Simulation summary

A freestanding sheet of β-diarsenic tritelluride (thickness of 2 layers) was studied in rVV10, where its hole effective mass (harmonic mean over directions) equals 0.172 m₀.
Within DFT (r2SCAN), a neutral Ir interstitial in IrIn2 (space group Fm-3m) (24-atom cell) is found to have a near-Fermi-level density of states (DOS, window half-width ≈ 0.4 eV) of 0.410 states/eV per atom.